DFT results

Compound, Space group, experimental value, Theory, Result
CaMg5SnGeO2, Amm2, -, DFT (PBEsol), calculated density 3.860 g cm⁻³; average nearest-neighbour interatomic distance 2.321 Å; length of lattice vector a 4.297 Å; lattice parameter b 8.841 Å; c lattice constant 8.718 Å; ⟨d⟩ from the Mg site to its 2 NNs 2.152 Å
CuSnO2, P4mm, -, rev-vdW-DF2, calculated density 5.532 g cm⁻³; average nearest-neighbour interatomic distance 2.024 Å; length of lattice vector a 3.824 Å; c lattice constant 4.399 Å; ⟨d⟩ from the Cu site to its 4 NNs 1.945 Å
HfO2, P42/nmc, HfO2 (phase not stated): density = 10.01 g/cm³, DFT (PBE), calculated density 10.28 g cm⁻³; average nearest-neighbour interatomic distance 2.074 Å; length of lattice vector a 3.603 Å; c lattice constant 5.241 Å; minimum distance from Hf to any other atom 2.074 Å
Zr2HfC3, I4/mmm, -, DFT (PBE), calculated density 8.523 g cm⁻³; average nearest-neighbour interatomic distance 2.334 Å; length of lattice vector a 3.316 Å; c lattice constant 14.07 Å; ⟨d⟩ from the Hf site to its 6 NNs 2.340 Å